ωB97M-V//r2SCAN+rVV10 predicts that the ligand transfer Cl* + CF3COOH → CF3COO* + HCl, which hands CF3COO to a top Mg atom (originally bonded to 5 Cl) on MgCl2(10-14) surface (surface unit cell of 1.56 nm²) (remark: r2SCAN+rVV10 missed its lab check on barriers; a lower path may exist) has a forward activation barrier starting from the adsorbed reactant of 0.70 eV, an ETS relative to the separated reactants of -0.30 eV, an ETS − E_products(ads) of 0.20 eV and an Ea,overall (largest rise from any state to a later one, incl. desorption) of 0.92 eV.
rev-vdW-DF2//r2SCAN+rVV10 gives the ligand transfer F* + SOCl2 → Cl* + SOFCl, which hands Cl to a top Ga atom (originally bonded to 5 F) on GaF3(01-12) at its fivefold site (2.01 nm² cell) (remark: r2SCAN+rVV10 missed its lab check on barriers; the barrier may be largely the molecule's release from another site) a forward activation barrier starting from the adsorbed reactant of 0.79 eV, an ETS relative to the separated reactants of -0.31 eV and an ETS − E_products(ads) of 0.12 eV.
HSE06-D3(BJ)//r2SCAN+rVV10 predicts that the reaction O-H* + O-InMe2* → (O)2InMe* + CH4 (later ligand exchange; following O-H* + InMe3 → O-InMe2* + CH4; the grafted In is bonded to two O of the surface) on hydroxylated monoclinic HfO2(001), with 7.6 bridging OH per nm² (1.06 nm² cell) (remark: r2SCAN+rVV10 missed its lab check on barriers) has a reaction barrier of 1.20 eV and a transition-state energy relative to the adsorbed products of 1.45 eV.
ωB97M-V//r2SCAN+rVV10 predicts that the reaction AsH2C(CH3)3(g) + Cl* → AsHC(CH3)3* + HCl(g) (exchange with a surface group; the molecule's H atom bonds to the surface group's Cl atom, and the rest of the molecule stays on the surface) at a surface In atom on otherwise clean InAs(110) (a neighbouring As bears H, 1.57 nm² cell) (remark: not checked against measurements; a lower path may exist; no saddle was found; the barrier may be largely the molecule's release from another site) has a surface reaction barrier from the adsorbed reactant, E_act of 1.89 eV.
HSE06-D3(BJ)//r2SCAN+rVV10 predicts that the reaction AsH3(g) + H* → AsH2* + H2(g) (exchange with a surface group; the two bonds swap partners) at a surface Sn atom next to Ge on H-covered Ge(001)-2×1 (2.56 nm² cell) (remark: not checked against measurements) has a surface reaction barrier from the adsorbed reactant, E_act of 1.57 eV, a TS energy vs. separated reactants of 1.26 eV, a barrier for the back reaction of the adsorbed products of 2.08 eV and an Ea,overall incl. desorption (largest energy increase from any state to a later one) of 1.57 eV.
r2SCAN+rVV10 gives the reaction AlCl3(g) → AlCl2* + Cl* (dissociative adsorption; AlCl2 goes to the N atom and Cl to the In atom) at two top atoms that face each other across a trough (bare In and bare N) on unpassivated clean InN(10-10) surface (surface cell area 1.61 nm²) (remark: this method missed its lab check on barriers) a surface reaction barrier from the adsorbed reactant, E_act of 0.42 eV, a TS energy vs. separated reactants of -3.40 eV and a barrier for the reverse reaction of 0.59 eV.
PBE0-D3(BJ) on r2SCAN+rVV10 geometries gives the reaction Si-N + HBr → Si-Br + H-N of one molecule with one Si-N bond in Si4O5N2 in non-crystalline form (for the bond with the lowest-energy transition state found) (remark: barely checked against measurements; a learned potential made the glass; probably about 0.2 eV too low, to judge by coupled cluster on molecules; the attacked bond doesn't fully break) an activation energy relative to the molecule's lowest-energy state next to the bond of 0.19 eV.
RPBE//r2SCAN+rVV10 gives the reaction O-Hf(NEtMe)3* + H2O → O-Hf(NEtMe)2(OH)* + HNEtMe (co-reactant's ligand exchange; following O-H* + Hf(NEtMe)4 → O-Hf(NEtMe)3* + HNEtMe; the grafted Hf is bonded to two O of the surface) on OH-covered a-InGaZnO4 with 6.9 OH nm⁻² (surface cell area 1.16 nm²) (remark: r2SCAN+rVV10 missed its lab check on barriers; one patch of a glass that a learned potential made; the reference surface relaxed to a lower form) a surface reaction barrier from the adsorbed reactant, E_act of 0.53 eV, a TS energy vs. separated reactants of 0.23 eV, a barrier for the back reaction of the adsorbed products of 0.95 eV and an Ea,overall incl. desorption (largest energy increase from any state to a later one) of 0.53 eV.
HSE06-D3(BJ)//r2SCAN+rVV10 gives the ligand transfer O* + SOBr2 → O-SOBr* + Br*, which hands Br to a top Mo atom (originally bonded to 6 O) on pristine α-MoO3(010) (surface unit cell of 1.29 nm²) (remark: not checked against measurements; a higher saddle may lie on the way; a lower path may exist; the slab may be too thin) a forward activation barrier starting from the adsorbed reactant of 1.65 eV, an ETS relative to the separated reactants of 1.20 eV, a reverse activation barrier, Ea,rev of 0.44 eV and a highest overall barrier between any state and a later state on the energy profile of 1.65 eV.
RPBE//r2SCAN+rVV10 gives the reaction H2O → OH* + H* (dissociative adsorption) on (2×1) oxygen-covered W(110) surface at half-monolayer coverage in threefold sites (surface cell area 1.13 nm²) (remark: r2SCAN+rVV10 missed its lab check on barriers) a surface reaction barrier from the adsorbed reactant, E_act of 0.40 eV, a TS energy vs. separated reactants of 0.27 eV and a barrier for the reverse reaction of 0.20 eV.
HSE06-D3(BJ)//r2SCAN+rVV10 with a ωB97M-V cluster correction predicts that the reaction N-SiH2(NEt2)* + NH2 → N-SiH2(NEtCHMe)* + NH3 (hydrogen abstraction by a radical; following N-H* + SiH2(NEt2)2 → N-SiH2(NEt2)* + HNEt2; the grafted Si is bonded to one NH of the surface) on β-Si3N4(0001) (NH2: 6.0/nm², NH: 6.0/nm²) (1.50 nm² surface cell) (remark: not checked against measurements) has an E(TS) − E(adsorbed reactants) of 0.17 eV, an energy of the transition state with respect to the infinitely separated reactants of 0.17 eV, a transition-state energy relative to the adsorbed products of 1.08 eV and an overall ΔE‡ including the desorption step (greatest rise from any state to any that follows it) of 0.17 eV.
HSE06-D3(BJ)//r2SCAN+rVV10 gives the reaction O-H* + Ge(NMe2)4 → O-Ge(NMe2)3* + HNMe2 (first ligand exchange) on α-Al2O3(0001) bearing 15.3 bridging OH per nm² (hydroxylated) (1.37 nm² surface cell) (remark: r2SCAN+rVV10 missed its lab check on barriers) an E(TS) − E(adsorbed reactants) of 2.00 eV, an energy of the transition state with respect to the infinitely separated reactants of 0.86 eV, a transition-state energy relative to the adsorbed products of 2.14 eV and an overall ΔE‡ including the desorption step (greatest rise from any state to any that follows it) of 2.00 eV.